Computed values

DFT (LDA) run on Fe2CoNi [P4/mmm] finished: average volume per atom = 10.6 Å^3/atom